DFT results

Formula & System & Functional & Remark & Thermochemical threshold energy at 0 K [eV] \\
\hline
gas-phase reaction e + GaCl2(NC4H8) → GaCl(NC4H8) + Cl⁺ + 2e & ligand: pyrrolidino & ωB97M-V//ωB97X-D3(BJ) & not checked against measurements & 17.35 \\
gas-phase dissociative ionization e⁻ + SiMe3(NEtMe) → SiMe3 + NEtMe⁺ (rearranged) + 2 e⁻ & - & r2SCAN-D4//ωB97X-D3(BJ) & not checked against measurements & 9.03 \\